Q: What does r²SCAN+rVV10 give for Ba2IrSi in R3m?
A: The C_abs/V of a small sphere in water (400–700 nm) is 27 μm²/μm³ and the C_abs/V of a small sphere in water (700–1350 nm) is 8.8 μm²/μm³.

Q: What does r²SCAN give for Ag₈Zn₂Sn in #12?
A: The C_abs/V of a small sphere in water (400–700 nm) is 15 μm²/μm³ and the C_abs/V of a small sphere in water (700–1350 nm) is 3.9 μm²/μm³.

Q: What does r²SCAN give for YRuGa₄ in #11?
A: The C_abs/V of a small sphere in water (400–700 nm) is 13 μm²/μm³ and the C_abs/V of a small sphere in water (700–1350 nm) is 4.3 μm²/μm³.

Q: What does r²SCAN give for Nb₂Rh₃Zn in #123?
A: The C_abs/V of a small sphere in water (400–700 nm) is 12 μm²/μm³ and the C_abs/V of a small sphere in water (700–1350 nm) is 4.8 μm²/μm³.